We ran PET-OMAD-S (machine-learned potential) on Rb₂Se (P6₃/mmc) (at a pressure of 0.5 GPa) and found that its lowest ω_opt(Γ) (< 0 if imaginary) is 48.44 cm^-1.
When InAl₂N₃ (Immm) is calculated with PBE, the lowest ω_opt(Γ) (< 0 if imaginary) is -99.86 cm^-1.